Calculated properties

With r2SCAN, we obtain for Tl2CaO4 (No. 63) a CBM effective mass of 0.21 mₑ.
With r²SCAN+rVV10, we obtain for Ag3(CO3)2 (No. 2) a CBM effective mass of 1.20 mₑ.
Calculations on CaPd3F9 (No. 9) with r2SCAN yield a CBM effective mass of 6.30 mₑ.
With r2SCAN, we obtain for ordered Mg0.5Zn0.5MoN2 (No. 164) a CBM effective mass of 0.75 mₑ.
Calculations on LiBaScCl6 (P-31c) with r²SCAN+rVV10 yield a CBM effective mass of 16.00 mₑ.
With r2SCAN, we obtain for CsTlCrO4 (No. 11) a CBM effective mass of 5.60 mₑ.
Calculations on KNp3O9 (No. 6) with r2SCAN yield a CBM effective mass of 2.00 mₑ.
Calculations on LiMnP2S6 (No. 15) with r²SCAN+rVV10 yield a CBM effective mass of 7.70 mₑ.
Calculations on Rb3HS (No. 2) with r²SCAN+rVV10 yield a CBM effective mass of 1.10 mₑ.
With r²SCAN+rVV10, we obtain for C8H20N2O2Sn (Aea2) a CBM effective mass of 1.70 mₑ.
With r2SCAN, we obtain for KCe2PaO6(O2) (P2/m) a CBM effective mass of 17.00 mₑ.
With r2SCAN, we obtain for BaY2ZnS5 (No. 140) a CBM effective mass of 0.53 mₑ.
Calculations on C18H17FO4 (No. 2) with r²SCAN+rVV10 yield a CBM effective mass of 22.00 mₑ.
With r²SCAN+rVV10, we obtain for Rb2BiHBr6 (No. 8) a CBM effective mass of 0.94 mₑ.
With r2SCAN, we obtain for K4MgU3N8 (No. 166) a CBM effective mass of 2.90 mₑ.
With r²SCAN+U+rVV10, we obtain for Cs2MoBrCl6 (No. 2) a CBM effective mass of 3.50 mₑ.
Calculations on C15H11FO (No. 2) with r²SCAN+rVV10 yield a CBM effective mass of 8.20 mₑ.
Calculations on Ca4SiN4 (P-1) with r2SCAN yield a CBM effective mass of 0.50 mₑ.
With r²SCAN+U, we obtain for MgCrAs2O7 (P21/c) a CBM effective mass of 0.47 mₑ.
Calculations on Rb5InBr6 (C2/m) with r²SCAN+rVV10 yield a CBM effective mass of 1.00 mₑ.
Calculations on AgV2(PO4)(P2O7) (No. 15) with r²SCAN+U yield a CBM effective mass of 6.20 mₑ.
Calculations on Ca5MgTe6 (No. 12) with r²SCAN+rVV10 yield a CBM effective mass of 0.38 mₑ.
With r2SCAN, we obtain for YAgOSe (No. 129) a CBM effective mass of 0.28 mₑ.
Calculations on Na2Bi(AsO4)(CO3) (No. 11) with r2SCAN yield a CBM effective mass of 1.00 mₑ.
Calculations on PbZrSiO5 (No. 15) with r2SCAN yield a CBM effective mass of 1.40 mₑ.
With r2SCAN, we obtain for KMnO4 (No. 62) a CBM effective mass of 7.60 mₑ.
Calculations on KInGa2Cl8 (No. 164) with r²SCAN+rVV10 yield a CBM effective mass of 0.62 mₑ.
With r²SCAN+U, we obtain for KMnCl3 (No. 221) a CBM effective mass of 0.93 mₑ.
With r2SCAN, we obtain for Y4GaSbS9 (No. 41) a CBM effective mass of 3.10 mₑ.
Calculations on C28H26N2Te2 (No. 2) with r²SCAN+rVV10 yield a CBM effective mass of 2.90 mₑ.
Calculations on C7H6N6O2 (No. 2) with r²SCAN+rVV10 yield a CBM effective mass of 12.00 mₑ.
Calculations on C6H2N2S2 (No. 2) with r²SCAN+rVV10 yield a CBM effective mass of 3.40 mₑ.